First-principles data

With HSE, we obtain for Al₃Ta₂ (space group C2/m, #12) (constrained to the V₂Al₃ lattice) a density of states within about 0.2 eV of the Fermi energy of 0.278 states/eV per atom.

With GGA-PBEsol, we obtain for In₈N₅P₃ (space group P3m1, #156) a formation energy from the elements of 0.06 eV per atom.

Calculations on stannite SnMnCu₂Se₄ (space group I4̄2m, #121) with PBEsol+DMFT yield a highest long-lived on-site d-electron moment in the paramagnetic (PM) phase of 4.478 μB and a largest instantaneous d-shell magnetic moment of 4.523 μB.

Calculations on Mo2TiSi3 (space group Amm2) (+0.75% uniaxial strain along [010]) with HSE yield a density of states within about 0.2 eV of the Fermi energy of 0.081 states/eV per atom, a strain energy of 0.820 meV atom⁻¹ and a σ (uniaxial, tension positive) of 2.476 GPa.

With rVV10, we obtain for MoBr₆ (space group P3̄1m, #162) (at 1.5 gigapascals) (remark: doubtful: the gap is so narrow that the bands may be crossed or inverted) a calculated lowest direct bandgap of 0.063 eV.

With GGA-PBEsol, we obtain for ZnPdV₄ (space group P4/mmm, #123) (remark: without LO-TO splitting) a top zone-centre optical mode of 312 cm^-1.

Calculations on BiRhSe (space group P2₁3, #198) with r2SCAN+SOC yield a formation energy from the elements of -0.44 eV per atom.

With HISS, we obtain for Li₂K₂SeTe (space group P4mm, #99) (+1.2% strain applied along the [110] axis) a cell volume per atom of 27.3 A^3/atom.

Calculations on Al₃InN₃P (space group Pm, #6) (-2.25% isotropic strain within the (001) plane) with HSE yield a calculated lowest direct bandgap of 0.618 eV.

With HSE, we obtain for KScO2 (space group P63/mmc) a calculated electronic band gap of 5.48 eV.

Calculations on ZrLi₂Cl₆ (space group R3̄, #148) with r2SCAN+D3(BJ)-ATM yield a lowest ω_opt(Γ) (< 0 if imaginary) of 94.65 cm^-1, a relative permittivity ε_r (electronic contribution, averaged over directions) of 3.136, a zero-frequency electronic refractive index (directional average) of 1.771 and a Δn (n_e − n_o) of -0.097.

Calculations on BaIBr (space group F4̄3m, #216) with vdW-DF yield a cell volume per atom of 44.3 A^3/atom.

Calculations on Zn4SSeTe2 (space group Cm) (-1.5% uniaxial strain along [010]) with r2SCAN+SOC yield a calculated electronic band gap of 0.59 eV.

Calculations on CuIn₂Pd₅ (space group I4/mmm, #139) with BEEF-vdW (remark: doubtful) yield a density of states within about 0.2 eV of the Fermi energy of 0.396 states/eV per atom.

With r²SCAN, we obtain for Ni₈YLaGe₂ (space group Immm, #71) a calculated electronic band gap of 0.00 eV.

With r²SCAN, we obtain for AlIn₃SbAs₃ (space group Amm2, #38) (remark: without LO-TO splitting) a top zone-centre optical mode of 335 cm^-1.

With GGA-PBEsol, we obtain for ordered Rb₁.₂₅Li₀.₇₅O (space group P4̄3m, #215) a cell volume per atom of 20.2 A^3/atom.

With PET-OMat-S (machine-learned potential), we obtain for BaRhCoAs2 (space group I-4m2) a lowest ω_opt(Γ) (< 0 if imaginary) of 76.90 cm^-1.

Calculations on Fe3PdO (space group Pm-3m) with rVV10 yield a magnetic moment of 1.60 μB/atom.

With LDA, we obtain for WReSe₃Te (space group P3m1, #156) a formation energy from the elements of -0.27 eV per atom.

Calculations on In₂Si (space group I4/mcm, #140) with HSEsol yield a density of states within about 0.2 eV of the Fermi energy of 0.385 states/eV per atom.

With GGA-PBEsol, we obtain for Pd₅Ta (space group Cmmm, #65) (+0.8% isotropic strain within the (010) plane) a calculated electronic band gap of 0.00 eV.

Calculations on In3GaP2Sb2 (space group Cm) with OFR2 yield a cell volume per atom of 28.2 A^3/atom.

With BEEF-vdW, we obtain for Ga₂MgGeN₄ (space group I4̄2m, #121) (-1.5% strain applied along the [001] axis) a lowest ω_opt(Γ) (< 0 if imaginary) of 195.0 cm^-1.